r2SCAN+rVV10 gives zinc-blende AlN a computed width of the largest electronic gap close to E$_F$ of 3.900 eV and a computed energy separation between the highest filled and lowest empty states of 3.900 eV. Measurements on it find a band gap of 5.34 eV (zincblende).
LDA predicts that rhombohedral intermetallic CoAg$_3$Al$_3$ in R3m, No. 160 has a DOS within ~0.4 eV of E$_F$ of 0.549 states/eV per atom, a spin polarization ratio near the Fermi energy of -24.76 % and a largest local spin magnetic moment μ$_{spin}$ of 0.833 μ_B.
rev-vdW-DF2 gives cubic intermetallic Ta$_3$In in Pm$\bar{3}$n, No. 223 a DOS within ~0.4 eV of E$_F$ of 1.234 states/eV per atom.
PBEsol predicts that the point defect $\mathrm{Ge_{Bi}}$ (site 2 of 3) in orthorhombic AgBi$_3$O$_4$Br$_2$ in Amm2, No. 38 (1/9 substitution) (remark: doubtful: it relaxed to a cell whose proportions differ from the given one's by over 8%) has a computed width of the largest electronic gap close to E$_F$ of 0.525 eV and a computed energy separation between the highest filled and lowest empty states of 0.525 eV.
PBEsol gives the point defect $\mathrm{Cl_{Se}}$ (4-fold site) in orthorhombic zirconium selenide ZrSe$_2$ in Pca2$_1$, No. 29 (1/16 substitution) (remark: doubtful) a total magnetization of the cell of 0.003 μ_B and a largest local spin magnetic moment μ$_{spin}$ of 0.001 μ_B.
PBEsol gives the point defect $\mathrm{Ga_{B}}$ in monoclinic Y$_2$Ru$_2$BSi$_2$ in C2/m, No. 12 (1/4 substitution) a DOS within ~0.4 eV of E$_F$ of 0.469 states/eV per atom.
r2SCAN+rVV10 gives Sr substituting for Ta in Ta2N in P-31m (1 in 18) (remark: doubtful: it includes the strain energy of another functional's geometry) a ΔE$_{sub}$ of 3.58 eV.
SOGGA gives the neutral point defect $\mathrm{Vac_{Mo}}$ in monoclinic titanium molybdenum germanide TiMoGe$_4$ in C2/m, No. 12 (supercell of 36 atoms) a DOS within ~0.4 eV of E$_F$ of 0.492 states/eV per atom.
MS-B86bl gives a (100)-oriented orthorhombic intermetallic CrIr$_2$Rh surface in Ama2, No. 40 (t$_{film}$ = 8.5 Å) a DOS within ~0.2 eV of E$_F$ of 1.086 states/eV per atom, a spin polarization ratio near the Fermi energy of 21.53 % and a largest local spin magnetic moment μ$_{spin}$ of 2.916 μ_B.
r2SCAN+D3(BJ) gives a 2D slab of rhombohedral magnesium iodide MgI$_2$ in R$\bar{3}$m, No. 166 (thickness 1 layer) an ionization potential of 6.74 eV.
LDA predicts that a (100)-oriented tetragonal intermetallic WRh$_4$Pt$_4$ surface in I4/mmm, No. 139 (t$_{film}$ = 8.2 Å) has a DOS within ~0.2 eV of E$_F$ of 1.590 states/eV per atom.
r²SCAN predicts that monoclinic K$_2$MgZrSe$_2$S$_2$ in P2/m, No. 10 has a volumetric mass density of 3.494 g/cm³, a mean nearest-neighbor separation of 2.793 Å, an a of 6.858 Å, a unit-cell parameter b of 3.890 Å, a unit-cell parameter c of 7.753 Å and a lattice angle β of the conventional cell of 107.2 deg.
r²SCAN predicts that HfZr3Fe4Cu2 in P1 has an average distance from Hf to its 15 nearest neighbors of 2.965 Å.
r²SCAN gives Co substituting for Fe in EuFe4P12 in Im-3 (1 in 8) a DOS within ~0.4 eV of E$_F$ of 0.356 states/eV per atom, a spin polarization ratio near the Fermi energy of 55.97 %, a total magnetization of the cell of 11.57 μ_B and a largest local spin magnetic moment μ$_{spin}$ of 6.320 μ_B.
PET-OMat-S (machine-learned potential) predicts that orthorhombic cesium thallium iodide CsTl$_4$I$_5$ in Immm, No. 71 has a ΔE$_f$ of -0.96 eV atom⁻¹.
r²SCAN predicts that Zr4AuSnC2 in P-6m2 has a DOS within ~0.4 eV of E$_F$ of 0.506 states/eV per atom.